Simulation summary

* Fe2Co5Ni (space group I4/mmm, tetragonal): GGA-PBEsol net magnetic moment 1.68 μB/atom
* TbPtC2 (space group Amm2): r²SCAN net magnetic moment 1.48 μB/atom
* MnFe2Co2 (space group Fmm2, orthorhombic), +2.25% [010]/[001] shear strain: GGA-PBEsol net magnetic moment 1.95 μB/atom
* TaNbV2O6 (space group R3, rhombohedral), ferromagnetically ordered: HSE net magnetic moment 0.40 μB/atom
* Co3Ni (space group I4/mmm), +2% uniaxial strain along [110]: LDA net magnetic moment 1.36 μB/atom
* FePtNi2Si5 (space group Imm2, orthorhombic): GGA-PBEsol net magnetic moment 0.03 μB/atom
* NpRh2Ge2 (space group I4/mmm, tetragonal), +1.5% [001] uniaxial strain: PBEsol+SOC net magnetic moment 0.72 μB/atom
* Co3Ni2 (space group P-3m1, trigonal): GGA-PBEsol net magnetic moment 1.22 μB/atom; vs lab value: Co0.6Ni0.4 (alloy, Fm-3m): saturation moment per atom 1.33 μB